Calculated properties

In₂FeS₄ [#121] by r2SCAN+rVV10 => net magnetic moment μ 0.00 Bohr magnetons per atom
Pd₃Rb₂Se₄ [#69] by r2SCAN+rVV10 => electron effective mass along [100] 0.51 m_e, effective mass of electrons along the crystallographic c axis 0.75 m_e, electron effective mass along the b axis 1.6 m_e
LaPtAl [P-62m] by DFT (r2SCAN) => magnitude of C_Q(Al) 5.71 MHz, highest ν_NQR(Al) 1.59 MHz
PtAlCrO6 [P42nm] by DFT (r2SCAN) => EFG V_zz (Al) 0.68 ×10²¹ V/m², η of the EFG at Al 0.67, magnitude of C_Q(Al) 2.43 MHz, highest ν_NQR(Al) 0.678 MHz, EFG V_zz (Cr) -6.23 ×10²¹ V/m², η of the EFG at Cr 0.61